Q: What does LAK give for NiAs-type MgSe (+2% biaxial strain parallel to (0001))?
A: The energy relative to the unstrained cell is 7.777 meV/atom and the mean in-plane stress, positive in tension is 2.936 GPa.

Task: estimate the Stillinger-Weber (force field) result for wurtzite CdS [P63mc] (+4.5% biaxial strain in the (0001) plane).
Answer: energy relative to the unstrained cell 40.22 meV/atom and mean in-plane stress, positive in tension 5.427 GPa

Q: What does SCAN+rVV10 give for Ga₂AlBN₄ [P-42m] (shear strain of +1.5% between the [100] and [001] directions)?
A: The energy relative to the unstrained cell is 1.467 meV/atom and the shear stress is 3.228 GPa.

Q: What does PBEsol give for InGaAlN3 [Cm] (+0.8% biaxial strain in the (010) plane)?
A: The energy relative to the unstrained cell is 1.566 meV/atom and the mean in-plane stress, positive in tension is 2.901 GPa.